Task: estimate the r2SCAN on HSE06 geometries result for C on O's site next to C on O's site in monoclinic HfO2 (P21/c) (charge -1, spin 1/2, on the O site with 4 Hf at a mean 2.20 Å and the O site with 3 Hf at a mean 2.08 Å, about C1 symmetry, nucleus: Hf with 6 O at 2.02 to 2.51 Å and 1 C at 2.23 Å, 2.23 Å from the atom with the most spin).
Answer: net spin on the atom (in its Voronoi cell) 0.071 electrons

Q: What does LC-ωPBE-D3(BJ)/SMD//B3LYP-D4 give for the aqueous cleavage of the Ge-O bond of GeF3-OSiH3 (a cluster model of SiGe's oxide) by F⁻ (3 further explicit waters, etchant at 1 mol/L, an alternative to the lowest path found, associative path) (remark: this method missed its lab check; rough, as a constrained structure stands in for a saddle)?
A: The Gibbs energy barrier at 25 °C (largest rise from the reactants or any minimum reached first) is 42.5 kJ/mol.

Q: What does B3LYP-D4/C-PCM give for the fourth transition state in the aqueous cleavage of the Si-N bond of Si(NH2)(OH)2-NHSiH3 (a cluster model of silicon nitride) by F⁻ (3 further explicit waters, etchant at 1 mol/L, associative path; at this point: Si-N breaks)?
A: The Si-N distance (bond to the leaving group) is 2.342 Å and the magnitude of the imaginary frequency is 144 cm-1.

Q: What does LAK + Landauer transport give for asymmetric coincidence-site-lattice GB in bcc W, Σ = 75, 52.2°, (3 -4 0)/(2 -11 10), with C interstitial (MLFF-screened site, rank 1 out of 135 counting from the most stable, areal solute concentration 0.66 atoms/nm²) (remark: the same calculation in r2SCAN missed its lab check on pure metals' clean boundaries)?
A: The specific resistance added to the clean boundary's is -0.044 fΩ m², the specific resistance is 1.96 fΩ m², the mean electron reflection probability (incident from the (3 -4 0) grain) is 58.3 %, the mean electron reflection probability (incident from the (2 -11 10) grain) is 58.0 % and the Landauer conductance per area is 0.2965 ×10¹⁵ S/m².